{"formula": "macedonite (O3PbTi)", "case": "Ni_i center", "xc": "r2SCAN", "remark": "this charge state isn't settled", "nearest-neighbour distance dNN of Ni (neighbour: O), charge +3 [Å]": 1.84, "nearest-neighbour distance dNN of Ni (neighbour: O), charge +2 [Å]": 1.85, "nearest-neighbour distance dNN of Ni (neighbour: O), charge +1 [Å]": 1.97, "nearest-neighbour distance dNN of Ni (neighbour: O), charge 0 [Å]": 1.91}
{"formula": "tetragonal O2Zr", "case": "Ni_Zr center", "xc": "r2SCAN", "nearest-neighbour distance dNN of Ni (neighbour: O), charge +6 [Å]": 1.82, "Ni dopant offset from the lattice site at q = +6 [Å]": 0.53, "nearest-neighbour distance dNN of Ni (neighbour: O), charge +5 [Å]": 1.82, "Ni dopant offset from the lattice site at q = +5 [Å]": 0.50, "nearest-neighbour distance dNN of Ni (neighbour: O), charge +4 [Å]": 1.81, "Ni dopant offset from the lattice site at q = +4 [Å]": 0.43}
{"formula": "MgO", "sg": "Fm-3m", "case": "Ni on Mg's site", "xc": "r2SCAN", "nearest-neighbour distance dNN of Ni (neighbour: O), charge -1 [Å]": 2.14, "Ni dopant offset from the lattice site at q = -1 [Å]": 0.00}
{"formula": "HfO2", "sg": "Pca21", "case": "interstitial Ni", "xc": "r2SCAN", "nearest-neighbour distance dNN of Ni (neighbour: O), charge +4 [Å]": 1.83, "nearest-neighbour distance dNN of Ni (neighbour: O), charge +3 [Å]": 1.82, "nearest-neighbour distance dNN of Ni (neighbour: O), charge +2 [Å]": 1.91, "nearest-neighbour distance dNN of Ni (neighbour: O), charge +1 [Å]": 1.90, "nearest-neighbour distance dNN of Ni (neighbour: O), charge 0 [Å]": 1.83, "nearest-neighbour distance dNN of Ni (neighbour: O), charge -2 [Å]": 2.00}
{"formula": "rutile O2Ti", "sg": "P42/mnm, #136", "case": "Ni_i center", "xc": "DD-RSH-CAM", "nearest-neighbour distance dNN of Ni (neighbour: O), charge +4 [Å]": 1.80, "nearest-neighbour distance dNN of Ni (neighbour: O), charge +3 [Å]": 1.77, "nearest-neighbour distance dNN of Ni (neighbour: O), charge +2 [Å]": 1.89, "nearest-neighbour distance dNN of Ni (neighbour: O), charge 0 [Å]": 1.88}
{"formula": "tausonite (O3SrTi)", "case": "Ni_Sr center", "xc": "DD-RSH-CAM", "nearest-neighbour distance dNN of Ni (neighbour: O), charge -2 [Å]": 2.04, "Ni dopant offset from the lattice site at q = -2 [Å]": 1.37}
{"formula": "alpha-Ga2O3", "sg": "R-3c, #167", "case": "Ni_Ga center", "xc": "DD-RSH-CAM", "nearest-neighbour distance dNN of Ni (neighbour: O), charge -1 [Å]": 2.02, "Ni dopant offset from the lattice site at q = -1 [Å]": 0.01}
{"formula": "wurtzite BeO", "sg": "P63mc", "case": "Ni on Be's site", "xc": "r2SCAN", "nearest-neighbour distance dNN of Ni (neighbour: O), charge -1 [Å]": 1.93, "Ni dopant offset from the lattice site at q = -1 [Å]": 0.03, "nearest-neighbour distance dNN of Ni (neighbour: O), charge -2 [Å]": 1.85, "Ni dopant offset from the lattice site at q = -2 [Å]": 0.42}
{"formula": "tetragonal BaO3Ti", "case": "Ni_Ti center", "xc": "r2SCAN", "remark": "the perfect host is probably unstable at 0 K", "nearest-neighbour distance dNN of Ni (neighbour: O), charge -2 [Å]": 2.07, "Ni dopant offset from the lattice site at q = -2 [Å]": 0.10}
{"formula": "ordered PbZr0.5Ti0.5O3", "sg": "R3m, #160", "case": "Ni_Pb center, substitutional site 3a, coordination number 9 with O ligands, mean bond length at the site 2.77 Å", "xc": "DD-RSH-CAM", "remark": "this charge state isn't settled", "nearest-neighbour distance dNN of Ni (neighbour: O), charge +1 [Å]": 1.85, "Ni dopant offset from the lattice site at q = +1 [Å]": 1.57, "nearest-neighbour distance dNN of Ni (neighbour: O), charge 0 [Å]": 1.98, "Ni dopant offset from the lattice site at q = 0 [Å]": 1.41, "nearest-neighbour distance dNN of Ni (neighbour: O), charge -2 [Å]": 2.06, "Ni dopant offset from the lattice site at q = -2 [Å]": 1.47}
{"formula": "alpha-Al2O3", "sg": "R-3c, #167", "case": "Ni_i center", "xc": "DD-RSH-CAM", "nearest-neighbour distance dNN of Ni (neighbour: O), charge +4 [Å]": 1.80, "nearest-neighbour distance dNN of Ni (neighbour: O), charge +3 [Å]": 1.82, "nearest-neighbour distance dNN of Ni (neighbour: O), charge +2 [Å]": 1.96, "nearest-neighbour distance dNN of Ni (neighbour: O), charge +1 [Å]": 2.00, "nearest-neighbour distance dNN of Ni (neighbour: O), charge -2 [Å]": 1.96}